Li3CuGa2Al2Ge8N16 [P1, triclinic] was studied in r2SCAN meta-GGA, where its shear modulus equals 103 GPa.

In3Si4S3 [P-3m1, trigonal] was studied in r²SCAN+rVV10, where its shear modulus equals 26 GPa and its tensile modulus equals 64 GPa.

Hf4InN [P2/m, monoclinic] was studied in r2SCAN meta-GGA, where its shear modulus equals 64 GPa and its tensile modulus equals 167 GPa.

NaLa12Sn2VO24 [P1, triclinic] was studied in r2SCAN meta-GGA, where its shear modulus equals 39 GPa and its tensile modulus equals 105 GPa.

Within r2SCAN meta-GGA, ReB3 [R-3m, rhombohedral] is found to have a shear modulus of 148 GPa and a tensile modulus of 379 GPa.

Within r²SCAN+D4, Ra2VO2N2H [Pnma, orthorhombic] is found to have a shear modulus of 33 GPa and a tensile modulus of 85 GPa.

Within r2SCAN meta-GGA, MoO3 [Cc] is found to have a shear modulus of 33 GPa and a tensile modulus of 86 GPa.

Within r2SCAN meta-GGA, K3BiO [P1, triclinic] is found to have a shear modulus of 6 GPa and a tensile modulus of 16 GPa.

MgFeO2 [Pmma] was studied in r²SCAN+U, where its shear modulus equals 92 GPa and its tensile modulus equals 234 GPa.

Within r2SCAN meta-GGA, NaAg2SbO4 [P4_122, tetragonal] is found to have a shear modulus of 32 GPa and a tensile modulus of 85 GPa.

Sc3V7C8 [I4/m, tetragonal] was studied in r2SCAN meta-GGA, where its shear modulus equals 152 GPa and its tensile modulus equals 369 GPa.

Within r2SCAN meta-GGA, UReB4 [Pbam, orthorhombic] is found to have a shear modulus of 216 GPa and a tensile modulus of 504 GPa.

Within r2SCAN meta-GGA, Pd2PtB [Pnma, orthorhombic] is found to have a shear modulus of 56 GPa and a tensile modulus of 155 GPa.

TbPtGe [Pnma, orthorhombic] was studied in r2SCAN meta-GGA, where its shear modulus equals 59 GPa and its tensile modulus equals 153 GPa.

Within r2SCAN meta-GGA, Y2BiScO6 [R-3] is found to have a shear modulus of 59 GPa and a tensile modulus of 154 GPa.

Within r2SCAN meta-GGA, Cu3In2 [P-3m1, trigonal] is found to have a shear modulus of 32 GPa and a tensile modulus of 88 GPa.